[HSE06] orthorhombic HfZrTi2O8 (hafnium zirconium titanium oxide) (Pmmm): computed bandgap = 3.25 eV
[LDA] BiSbSe2Te, 2D slab: electron affinity (EA) = 4.92 eV
[r2SCAN] rhombohedral Y2ScAlN4 (yttrium scandium aluminum nitride) (R3m), neutral vacant Al site (Va_Al), 32-site supercell: mean radial displacement of the defect's first coordination shell (positive outward) = 0.138 Å, largest displacement of a host atom = 0.162 Å
[PBE] In2GaAs3 (P3m1), (11-20) surface, 4.3 Å film: mean nearest-neighbor separation = 2.534 Å, film thickness t from the outermost nuclear positions = 2.838 Å, shortest interatomic distance = 2.434 Å
[PBEsol] trigonal In3NAs2 (P3m1): DOS within ~0.4 eV of E_F = 0.140 states/eV per atom
[r2SCAN] rock-salt AgCl (Fm-3m), (001) surface, 14.0 Å film (remark: doubtful: it includes the strain energy of another functional's geometry): surface energy = 0.25 J/m²
[PET-OMat-S+D3(BJ) (machine-learned potential)] trigonal WSSe (P-3m1): atomic volume = 18.8 A^3/atom
[PBE] trigonal Cu2InAlO4 (copper indium aluminum oxide) (P-3m1), (11-20) slab, 6.2 Å slab: computed bandgap = 0.48 eV
[MACE-MPA-0 (machine-learned potential)] hexagonal KHgSb (potassium mercury antimonide) (P63/mmc), (11-20) slab, 4.8 Å slab: surface energy = 0.32 J/m²
[PBEsol] CsKTeCl6 (F-43m) (remark: doubtful: it includes the strain energy of another functional's geometry): E_mix (ref. Cs2TeCl6 and K2TeCl6, both Fm-3m) = 2.878 meV per atom
[SevenNet-0 (machine-learned potential)] monoclinic ordered Zr0.5Ti0.5O2 (C2/m), (100) slab, 6.1 Å slab: surface energy = 0.48 J/m²
[r2SCAN] rhombohedral Sc2InGaO6 (scandium indium gallium oxide) (R3): volumetric mass density = 5.358 g/cm3, mean nearest-neighbor separation = 2.023 Å, a-axis lattice constant = 5.287 Å, lattice parameter c = 14.23 Å, average bond length from In to its 6 closest atoms = 2.200 Å, average bond length from Ga to its 6 closest atoms = 2.024 Å